When LaFeF6 [#225] is calculated with MACE-MPA-0 (machine-learned potential), the mean atomic volume is 20.0 Å³/atom.
We ran r2SCAN on MnCo3Ni3 [#176] and found that its mean atomic volume is 11.0 Å³/atom.
When MgPd3P [#11] is calculated with r2SCAN+rVV10, the mean atomic volume is 15.4 Å³/atom.
We ran PBEsol on La4PtSeS2 [Imma] and found that its mean atomic volume is 25.9 Å³/atom.
When NaLi2Ca6N3Te3 [#12] is calculated with PBEsol (remark: doubtful: it relaxed to a cell whose proportions differ from the given one's by over 8%), the mean atomic volume is 20.3 Å³/atom.
We ran PET-OMat-S (machine-learned potential) on Ni3C [R-3c] and found that its mean atomic volume is 9.8 Å³/atom.
When ScInS3 [#11] is calculated with HSE06+D3, the mean atomic volume is 24.7 Å³/atom.
When PbMn2O6 [#162] is calculated with CHGNet 0.3.0 (machine-learned potential) (remark: not the ground state), the mean atomic volume is 11.4 Å³/atom.
When RbK2Tl3I6 [#12] is calculated with PET-OMAD-S (machine-learned potential), the mean atomic volume is 42.8 Å³/atom.
We ran PBEsol on Sr3AlO [#221] and found that its mean atomic volume is 26.7 Å³/atom.
When Bi3SbO6 [Pc] is calculated with SevenNet-0 (machine-learned potential), the mean atomic volume is 17.0 Å³/atom.
When NaCu3ZrTeSeS2 [#8] is calculated with PBEsol, the mean atomic volume is 21.6 Å³/atom.